{"compound": "amorphous oxide with a metal composition of In:Ga:Zn = 5:1:6", "system": "O atom (bonded to 2 In and 2 Zn; 4.00 Å from the defect) at interstitial H (charge -1; as a hydroxyl; nearest metals Zn at 2.4 Å, Zn at 2.4 Å, In at 2.6 Å, In at 2.7 Å and Ga at 3.1 Å)", "method": "r2SCAN meta-GGA", "remark": "such values missed their lab check; a learned potential made the glass; it may ionize in a larger cell; metals trap two of the electrons, and in HSE06 such forms are almost never as stable as charge +1", "quadrupole coupling C_Q of ¹⁷O [MHz]": -2.82, "field-gradient asymmetry η": 0.42}
{"compound": "amorphous In-Ga-Zn oxide (In:Ga:Zn = 2:3:1)", "system": "O atom (bonded to 2 In and 2 Zn; 3.25 Å from the defect) at an O vacancy (charge 0; the missing O was bonded to 2 Ga and 1 Zn; nearest metals Ga at 1.6 Å, Ga at 1.7 Å, Zn at 2.7 Å, Ga at 3.4 Å and Zn at 3.5 Å)", "method": "HSE06 on r2SCAN geometries", "remark": "such values missed their lab check; a learned potential made the glass", "quadrupole coupling C_Q of ¹⁷O [MHz]": -2.64}
{"compound": "amorphous phase of InGaZnO4 (3 K/ps quench)", "system": "O atom (bonded to 1 Ga and 2 Zn; to 1 Ga and 3 Zn without the defect; 2.35 Å from the defect) at an O vacancy holding two H (charge 0; as two H on metals; the missing O was bonded to 2 In and 2 Zn; nearest metals In at 2.0 Å, Zn at 2.0 Å, Zn at 2.2 Å, In at 2.7 Å and Ga at 3.3 Å)", "method": "HSE06 on r2SCAN geometries", "remark": "such values missed their lab check; a learned potential made the glass", "quadrupole coupling C_Q of ¹⁷O [MHz]": 5.41}
{"compound": "a-In-Ga-O (cation ratio In:Ga = 2:1)", "system": "O atom (bonded to 3 In and 1 Ga; 3.21 Å from the defect) at an O vacancy (charge 0; the missing O was bonded to 2 In and 2 Ga; nearest metals In at 1.7 Å, Ga at 1.7 Å, In at 2.1 Å, Ga at 2.9 Å and Ga at 3.6 Å)", "method": "r2SCAN meta-GGA", "remark": "such values missed their lab check; a learned potential made the glass; includes a lasting rearrangement of the glass", "quadrupole coupling C_Q of ¹⁷O [MHz]": 2.95, "field-gradient asymmetry η": 0.55}
{"compound": "amorphous oxide with a metal composition of In:Ga:Zn = 1:4:1", "system": "O atom (bonded to 3 Ga; 3.82 Å from the defect) (the higher in coupling of 2 such) at an O vacancy holding two H (charge 0; as two H on metals; the missing O was bonded to 2 Ga and 1 Zn; nearest metals Ga at 1.8 Å, Ga at 2.4 Å, Zn at 2.6 Å, Ga at 3.0 Å and Ga at 3.6 Å)", "method": "HSE06 on r2SCAN geometries", "remark": "such values missed their lab check; a learned potential made the glass; includes a lasting rearrangement of the glass", "quadrupole coupling C_Q of ¹⁷O [MHz]": 5.94}
{"compound": "a-Ga-Zn-O (cation ratio Ga:Zn = 2:1)", "system": "O atom (bonded to 1 Ga and 2 Zn; 2.92 Å from the defect) at an O vacancy holding one H (charge -1; as H on metal; the missing O was bonded to 3 Ga; nearest metals Ga at 1.2 Å, Ga at 1.8 Å, Ga at 2.8 Å, Ga at 2.9 Å and Zn at 3.5 Å)", "method": "r2SCAN meta-GGA", "remark": "such values missed their lab check; a learned potential made the glass; metals trap two of the electrons", "quadrupole coupling C_Q of ¹⁷O [MHz]": 4.38, "field-gradient asymmetry η": 0.74}
{"compound": "a-In-Zn-O (cation ratio In:Zn = 5:1)", "system": "O atom (bonded to 4 In at 2.09 to 2.39 Å) (the lower in coupling of 2 such), undefected host, quenched structure no. 3", "method": "LAK on r2SCAN geometries", "remark": "such values missed their lab check; a learned potential made the glass", "quadrupole coupling C_Q of ¹⁷O [MHz]": -2.07}
{"compound": "a-Ga-Zn-O (cation ratio Ga:Zn = 1:2)", "system": "O atom (bonded to 1 Ga and 2 Zn; to 2 Ga and 2 Zn without the defect; 3.22 Å from the defect) at an O vacancy holding one H (charge -1; as H on metal; the missing O was bonded to 1 Ga and 2 Zn; nearest metals Zn at 1.3 Å, Zn at 2.0 Å, Ga at 2.7 Å, Ga at 3.2 Å and Ga at 3.4 Å)", "method": "r2SCAN meta-GGA", "remark": "such values missed their lab check; a learned potential made the glass; metals trap two of the electrons, and in HSE06 such forms are almost never as stable as charge +1; the sign means little, as η is near 1", "quadrupole coupling C_Q of ¹⁷O [MHz]": 3.05, "field-gradient asymmetry η": 0.98}
{"compound": "amorphous In-Ga-Zn oxide (In:Ga:Zn = 5:1:3)", "system": "O atom (bonded to 2 In and 1 Ga; 3.44 Å from the defect) at an O vacancy (charge 0; the missing O was bonded to 2 In, 1 Ga and 1 Zn; nearest metals In at 1.7 Å, In at 1.9 Å, Zn at 2.6 Å, Ga at 3.2 Å and Ga at 3.3 Å)", "method": "r2SCAN meta-GGA", "remark": "such values missed their lab check; a learned potential made the glass", "quadrupole coupling C_Q of ¹⁷O [MHz]": 4.78, "field-gradient asymmetry η": 0.42}
{"compound": "a-Ga-Zn-O (cation ratio Ga:Zn = 5:1)", "system": "O atom (bonded to 2 Ga and 1 Zn; 3.94 Å from the defect) at interstitial H (charge +1; as a hydroxyl; nearest metals Ga at 2.4 Å, Ga at 2.4 Å, Ga at 2.6 Å, Zn at 2.7 Å and Zn at 3.1 Å)", "method": "HSE06 on r2SCAN geometries", "remark": "such values missed their lab check; a learned potential made the glass; the sign means little, as η is near 1", "quadrupole coupling C_Q of ¹⁷O [MHz]": -3.99}
{"compound": "a-Ga-Zn-O (cation ratio Ga:Zn = 1:5)", "system": "O atom (bonded to 4 Zn; 3.89 Å from the defect) at an O vacancy holding two H (charge 0; as two H on metals; the missing O was bonded to 4 Zn; nearest metals Zn at 1.6 Å, Zn at 2.1 Å, Zn at 2.1 Å, Zn at 2.7 Å and Zn at 3.5 Å)", "method": "r2SCAN meta-GGA", "remark": "such values missed their lab check; a learned potential made the glass; includes a lasting rearrangement of the glass", "quadrupole coupling C_Q of ¹⁷O [MHz]": 1.78, "field-gradient asymmetry η": 0.60}
{"compound": "a-In-Zn-O (cation ratio In:Zn = 1:3)", "system": "O atom (bonded to 2 In and 2 Zn; to 1 In and 2 Zn without the defect; 3.76 Å from the defect) at an O vacancy (charge 0; the missing O was bonded to 4 Zn; nearest metals Zn at 1.2 Å, Zn at 1.5 Å, Zn at 2.6 Å, Zn at 3.0 Å and Zn at 3.0 Å)", "method": "r2SCAN meta-GGA", "remark": "such values missed their lab check; a learned potential made the glass; it may ionize in a larger cell; includes a lasting rearrangement of the glass", "quadrupole coupling C_Q of ¹⁷O [MHz]": -0.94, "field-gradient asymmetry η": 0.46}